Simulation summary

compound, symmetry, case, theory, result
BaBrOTl, "C2/m, #12", -, rev-vdW-DF2, density 5.81 g/cm³
N4NbScZn2, "Pm, #6", -, r2SCAN, average volume per atom 12 A^3/atom
+0.53%-strained InP with Zn impurities at a density of 9×10¹⁴ cm⁻³, -, -, VASP (r2SCAN), E_B 38.8 meV; root-mean-square radius 2.61 nm; freeze-out temperature 72.2 K
BaCo2Ge2(001), "I4/mmm, #139", no spin, r2SCAN, surface energy σ 0.8 J/m²
AgLuPb, "P-62m, #189", -, r2SCAN, density 11.49 g/cm³; E_hull (compound itself excluded from the hull) 20 meV/atom; cohesive energy (E_coh) 3.70 eV/atom; Fermi-level density of states 0.12 per eV per atom
"GaAs: GaAs with 3 As added, in charge state −1, structure 42849e", -, -, our DFT code (PBEsol), energy referenced to the starting point 0.48 eV
Si(111) surface with 2/3 ML P and 1/3 ML CN, -, -, PBEsol, E_graft 0.0413 eV per site
Al4AuGe2La, "R-3m, #166", -, r2SCAN, density 5.87 g/cm³; E_hull (compound itself excluded from the hull) -12 meV/atom; cohesive energy (E_coh) 4.23 eV/atom; Fermi-level density of states 0.20 per eV per atom
NaAlGe, P4/nmm, -, r2SCAN, heat of formation -0.3 eV/atom
P2S6Zn2, "C2/m, #12", -, r2SCAN+D4, average volume per atom 20 A^3/atom
GePtZr, "F-43m, #216", temperature: 1200, "PET-MAD, by classical dynamics at 300 K", "linear CTE at 300 K (MD, universal potential) 9.1 10⁻⁶/K"
Ga4Hg3In2S12, "I-4, #82", -, r2SCAN+rVV10, computed VBM–CBM gap 1.9 eV
F6MgRe, "R-3, #148", -, r2SCAN, heat of formation -2.9 eV/atom
AlAu6CV2, "P2/m, #10", compare: mixture, PBEsol, GGA-PBEsol atomic volume 14.90 A^3/atom; PBEsol formation energy -0.267 eV/atom
H|Si1Ge1|H at −1.5% strain with 24.5×10¹² holes per cm², -, -, "Quantum ESPRESSO (PBE, charged gate)", electric-field-induced band gap shift -66 meV
"HfO2: monoclinic HfO2 with 1 Al and 1 H added, and 1 Hf and 2 O removed, structure 3cd101", -, -, our DFT code (PBEsol), energy referenced to the starting point 0.17 eV